Simulation summary

Compound  Method  Remark  Result
the reaction BHOC(CH3)(CHC(CH3)(O))* → BOC(CH3)(CHC(CH3)(O))* + H* on Rh(211)  harmonic transition-state theory on r2SCAN+rVV10//rev-vdW-DF2  the same calculation in rev-vdW-DF2 missed its lab check on barriers; a bond is so stretched that an adsorbate may be little more than its pieces; the slab's lower magnetic state isn't used  log10 of the forward rate constant in s⁻¹ (200 °C) 12.8; log10 of the forward rate constant in s⁻¹ (300 °C) 12.8; log10 of the forward rate constant in s⁻¹ (400 °C) 12.8
decomposition of surface-bound AlF3 to surface-bound AlF2 and fluorine adatom on Mo(110)  harmonic transition-state theory on optB88-vdW//rev-vdW-DF2  the same calculation in rev-vdW-DF2 missed its lab check on barriers  log10 of the forward rate constant in s⁻¹ (200 °C) 7.5; log10 of the forward rate constant in s⁻¹ (300 °C) 8.5; log10 of the forward rate constant in s⁻¹ (400 °C) 9.2; log10 of the backward rate constant in s⁻¹ (300 °C, per site at unit coverages) 11.8; log10 of the reaction probability per collision from the gas (300 °C) 0.0
dissociation of adsorbed Co(CO)(NO) into adsorbed Co(CO) and NO on the Si-terminated CoSi2(111) surface  harmonic transition-state theory on optB88-vdW//rev-vdW-DF2  the same calculation in rev-vdW-DF2 missed its lab check on barriers; the saddle has no imaginary mode on a rigid slab  log10 of the forward rate constant in s⁻¹ (200 °C) 7.1; log10 of the forward rate constant in s⁻¹ (300 °C) 8.2; log10 of the forward rate constant in s⁻¹ (400 °C) 9.0; log10 of the backward rate constant in s⁻¹ (300 °C, per site at unit coverages) 7.1
step AlF(ad) + H(ad) → HF(ad) + Al(ad) on the Ru (0001) facet  harmonic transition-state theory on rev-vdW-DF2  this method missed its lab check on barriers; only an estimate, as no saddle converged  log10 of the forward rate constant in s⁻¹ (200 °C, per site at unit coverages) -12.5; log10 of the forward rate constant in s⁻¹ (300 °C, per site at unit coverages) -7.7; log10 of the forward rate constant in s⁻¹ (400 °C, per site at unit coverages) -4.4; log10 of the backward rate constant in s⁻¹ (300 °C, per site at unit coverages) 13.1
decomposition of surface-bound CH2NH2 to surface-bound CH2NH and hydrogen adatom on Co(0001)  harmonic transition-state theory on optB88-vdW//rev-vdW-DF2  the same calculation in rev-vdW-DF2 missed its lab check on barriers  log10 of the forward rate constant in s⁻¹ (200 °C) 3.6; log10 of the forward rate constant in s⁻¹ (300 °C) 5.2; log10 of the forward rate constant in s⁻¹ (400 °C) 6.4; log10 of the backward rate constant in s⁻¹ (300 °C, per site at unit coverages) 2.9
the reaction Al(CH3CH(CH2)CH3)Cl2* → Al(CH3CH(CH2)CH3)Cl* + Cl* on Al/Rh-terminated RhAl(110)  harmonic transition-state theory on RPBE//rev-vdW-DF2  no saddle was found on the path  log10 of the forward rate constant in s⁻¹ (200 °C) 12.2; log10 of the forward rate constant in s⁻¹ (300 °C) 12.6; log10 of the forward rate constant in s⁻¹ (400 °C) 12.8; log10 of the backward rate constant in s⁻¹ (300 °C, per site at unit coverages) 11.4; log10 of the reaction probability per collision from the gas (300 °C) -0.4
the reaction Zr(CH3)(Cp)* → Zr(Cp)* + CH3* on Si-terminated ZrSi2(021) (axes c < a < b)  harmonic transition-state theory on rev-vdW-DF2  this method missed its lab check on barriers  log10 of the forward rate constant in s⁻¹ (200 °C) 11.2; log10 of the forward rate constant in s⁻¹ (300 °C) 11.5; log10 of the forward rate constant in s⁻¹ (400 °C) 11.7; log10 of the backward rate constant in s⁻¹ (300 °C, per site at unit coverages) 1.5
decomposition of chemisorbed or physisorbed CH2C(N)N to surface-bound CH2CN and N on Ni/Si-terminated NiSi(111)  harmonic transition-state theory on r2SCAN+rVV10//rev-vdW-DF2  the same calculation in rev-vdW-DF2 missed its lab check on barriers  log10 of the forward rate constant in s⁻¹ (200 °C) -1.2; log10 of the forward rate constant in s⁻¹ (300 °C) 1.5; log10 of the forward rate constant in s⁻¹ (400 °C) 3.4; log10 of the backward rate constant in s⁻¹ (300 °C, per site at unit coverages) 1.5
the reaction CH2N* → CH2* + N* on Al-terminated RuAl(100)  harmonic transition-state theory on r2SCAN+rVV10//rev-vdW-DF2  the same calculation in rev-vdW-DF2 missed its lab check on barriers  log10 of the forward rate constant in s⁻¹ (200 °C) -6.2; log10 of the forward rate constant in s⁻¹ (300 °C) -2.9; log10 of the forward rate constant in s⁻¹ (400 °C) -0.6; log10 of the backward rate constant in s⁻¹ (300 °C, per site at unit coverages) -0.7
HCHO* decomposition to CH2* + O* on the Si termination of C49-TiSi2(021) in the a < c < b cell setting  harmonic transition-state theory on rev-vdW-DF2  this method missed its lab check on barriers; the surface itself rearranges  log10 of the forward rate constant in s⁻¹ (200 °C) 7.8; log10 of the forward rate constant in s⁻¹ (300 °C) 8.8; log10 of the forward rate constant in s⁻¹ (400 °C) 9.5
step in which adsorbed Ni(CH2CHCH2)2 and adsorbed H react to give adsorbed Ni(CH2CHCH2) and adsorbed CH3CHCH2 on Al/Ni-terminated NiAl(110)  harmonic transition-state theory on RPBE//rev-vdW-DF2  -  log10 of the forward rate constant in s⁻¹ (200 °C, per site at unit coverages) 8.6; log10 of the forward rate constant in s⁻¹ (300 °C, per site at unit coverages) 9.6; log10 of the forward rate constant in s⁻¹ (400 °C, per site at unit coverages) 10.4; log10 of the backward rate constant in s⁻¹ (300 °C, per site at unit coverages) 0.1
reaction Ir(CH2CHCHCH2)(Cp)* + O* → Ir(CH2CHCCH2)(Cp)* + OH* on Ir(211)  harmonic transition-state theory on optB88-vdW//rev-vdW-DF2  the same calculation in rev-vdW-DF2 missed its lab check on barriers; the barrier may be far too high, as the path may not begin at the reactant's lowest pose  log10 of the forward rate constant in s⁻¹ (200 °C, per site at unit coverages) -9.1; log10 of the forward rate constant in s⁻¹ (300 °C, per site at unit coverages) -5.1; log10 of the forward rate constant in s⁻¹ (400 °C, per site at unit coverages) -2.3; log10 of the backward rate constant in s⁻¹ (300 °C, per site at unit coverages) -13.4
C2H5(ads) → CH3(ads) + CH2(ads) on hexagonal MoSi2(10-11) (Si termination)  harmonic transition-state theory on r2SCAN+rVV10//rev-vdW-DF2  the same calculation in rev-vdW-DF2 missed its lab check on barriers  log10 of the forward rate constant in s⁻¹ (200 °C) -9.3; log10 of the forward rate constant in s⁻¹ (300 °C) -5.3; log10 of the forward rate constant in s⁻¹ (400 °C) -2.6; log10 of the backward rate constant in s⁻¹ (300 °C, per site at unit coverages) -8.9
surface reaction CH2CHCH(ads) + O(ads) → CH2CCH(ads) + OH(ads) on Cu(111)  harmonic transition-state theory on rev-vdW-DF2  this method missed its lab check on barriers  log10 of the forward rate constant in s⁻¹ (200 °C, per site at unit coverages) 3.3; log10 of the forward rate constant in s⁻¹ (300 °C, per site at unit coverages) 5.1; log10 of the forward rate constant in s⁻¹ (400 °C, per site at unit coverages) 6.4; log10 of the backward rate constant in s⁻¹ (300 °C, per site at unit coverages) 2.1
the reaction Mo(cyclo[CCHCHCHCHCH])(C6H6)* → Mo(C6H6)* + cyclo[CCHCHCHCHCH]* on Mo/N-terminated β-Mo2N(001)  harmonic transition-state theory on rev-vdW-DF2  this method missed its lab check on barriers; a much lower path may exist  log10 of the forward rate constant in s⁻¹ (200 °C) -6.1; log10 of the forward rate constant in s⁻¹ (300 °C) -2.8; log10 of the forward rate constant in s⁻¹ (400 °C) -0.5; log10 of the backward rate constant in s⁻¹ (300 °C, per site at unit coverages) 2.9
decomposition of surface-bound BHOH to surface-bound BOH and hydrogen adatom on W(110)  harmonic transition-state theory on rev-vdW-DF2  this method missed its lab check on barriers  log10 of the forward rate constant in s⁻¹ (200 °C) 12.1; log10 of the forward rate constant in s⁻¹ (300 °C) 12.3; log10 of the forward rate constant in s⁻¹ (400 °C) 12.5; log10 of the backward rate constant in s⁻¹ (300 °C, per site at unit coverages) 9.7